DFT results

We ran DFT (PBEsol) on the neutral Te vacancy (VTe) in a sheet of Sb2SeTe2 (periodic cell with 35 atoms) and found that its height between the outermost atoms is 6.995 Å, its mean outward shift of the defect site's first shell of neighbours is -0.123 Å and its largest shift of a host atom is 0.165 Å.
When the (110) surface of GeSe2 (I-42d) (12.9 Å film) is calculated with DFT (PBE), the surface energy is 0.40 J/m2.
When a (10-10)-oriented WMo2 surface (P-3m1) (11.5 Å thick film) is calculated with EAM (force field), the surface energy is 2.56 J/m2.
When Ti substituting for V in VMo3N4 (P-3m1) (1 in 4) is calculated with PW91 (remark: doubtful: it includes the strain energy of another functional's geometry), the substitution energy is -1.04 eV.